First-principles data

Within HISS, tetragonal ZnSc2SnN4 (zinc scandium tin nitride) (I-4) is found to have a calculated band gap of 4.2 eV.